DFT results

With r²SCAN, we obtain for intermetallic LaYSc4 (Cmcm) a formation energy from the elements of 0.10 eV atom⁻¹. With r²SCAN+rVV10, we obtain for C6H4CuN4O2 (P2_12_12_1) a formation energy from the elements of -0.10 eV atom⁻¹. With r²SCAN+rVV10, we obtain for BaUCuAs3 (barium uranium copper arsenide) (Cmcm) a formation energy from the elements of -0.87 eV atom⁻¹. With r²SCAN, we obtain for intermetallic Sc2Au2Al (P4/mbm) a formation energy from the elements of -0.76 eV atom⁻¹. With r²SCAN, we obtain for CaFeSn3 (I4mm) a formation energy from the elements of -0.12 eV atom⁻¹. With r²SCAN, we obtain for Ti3Ta2B6 (titanium tantalum boride) (Cmmm) a formation energy from the elements of -0.96 eV atom⁻¹. Calculations on CdRuO4 (cadmium ruthenium oxide) (P2/c) with r²SCAN yield a formation energy from the elements of -1.04 eV atom⁻¹. Calculations on intermetallic Ba2Pd5Cu5 (Pmmm) with r²SCAN yield a formation energy from the elements of -0.28 eV atom⁻¹. Calculations on Cs2InTiCl6 (cesium indium titanium chloride) (Immm) with r²SCAN+U+rVV10 yield a formation energy from the elements of -1.92 eV atom⁻¹. With r²SCAN, we obtain for Sc2MnPd9 (P4/mmm) a formation energy from the elements of -0.69 eV atom⁻¹. Calculations on Sr2GaIrO6 (strontium gallium iridium oxide) (C2/m) with r²SCAN yield a formation energy from the elements of -2.14 eV atom⁻¹. With r²SCAN, we obtain for Ca2CuIrN2 (calcium copper iridium nitride) (Pmmm) a formation energy from the elements of -0.70 eV atom⁻¹. With r²SCAN, we obtain for AsO4V (P2_1/c) a formation energy from the elements of -1.81 eV atom⁻¹. With r²SCAN, we obtain for intermetallic Sc4Rh2Cu3 (C2/m) a formation energy from the elements of -0.52 eV atom⁻¹. Calculations on intermetallic Ba2Rh2Cu (Immm) with r²SCAN yield a formation energy from the elements of -0.14 eV atom⁻¹. With r²SCAN, we obtain for Nd2O5S2Zr2 (I4/mmm) a formation energy from the elements of -3.36 eV atom⁻¹. Calculations on intermetallic Ba6MgAg5 (Cmmm) with r²SCAN yield a formation energy from the elements of -0.18 eV atom⁻¹. Calculations on intermetallic YIrAl (Pbcm) with r²SCAN yield a formation energy from the elements of -0.99 eV atom⁻¹. Calculations on intermetallic Ag4Au5Sn (P4/mmm) with r²SCAN yield a formation energy from the elements of -0.03 eV atom⁻¹. Calculations on BaAu2Sb2 (P4/nmm) with r²SCAN+rVV10 yield a formation energy from the elements of -0.66 eV atom⁻¹. With r²SCAN, we obtain for intermetallic Ba4Au9Al13 (P-6m2) a formation energy from the elements of -0.59 eV atom⁻¹. With r²SCAN+rVV10, we obtain for Cs6WP4 (P63mc) a formation energy from the elements of -0.56 eV atom⁻¹. With r²SCAN, we obtain for BiPdF6 (bismuth palladium fluoride) (Fm-3m) a formation energy from the elements of -1.95 eV atom⁻¹. Calculations on Mg4NiSb (Immm) with r²SCAN yield a formation energy from the elements of -0.19 eV atom⁻¹. Calculations on CsSbO3 (R-3) with r²SCAN+rVV10 yield a formation energy from the elements of -1.76 eV atom⁻¹. Calculations on C19H13BrO3S (P-1) with r²SCAN+rVV10 yield a formation energy from the elements of -0.11 eV atom⁻¹. With r²SCAN, we obtain for HgFe(SCN)4 (ferrous mercury thiocyanate) (I-4) a formation energy from the elements of 0.15 eV atom⁻¹. With r²SCAN, we obtain for intermetallic Ta5Cr4Rh (P4/mmm) a formation energy from the elements of -0.06 eV atom⁻¹. With r²SCAN, we obtain for intermetallic HfCoRh2 (P4/mmm) a formation energy from the elements of -0.62 eV atom⁻¹. Calculations on Sc2Ru3Ga2 (C2/m) with r²SCAN yield a formation energy from the elements of -0.52 eV atom⁻¹. Calculations on intermetallic BaLaZn4 (P6/mmm) with r²SCAN yield a formation energy from the elements of -0.32 eV atom⁻¹. Calculations on YPt2Zn3 (P6/mmm) with r²SCAN yield a formation energy from the elements of -0.81 eV atom⁻¹.